Task: estimate the DFT-HSE06 result for monoclinic As₄Br₁₆Ga₄Hg₁₁ (space group C2/m, monoclinic).
Answer: calculated minimum direct band gap 2.25 eV, calculated Eg^SOC 2.07 eV and calculated smallest direct gap including spin–orbit coupling (SOC) 2.32 eV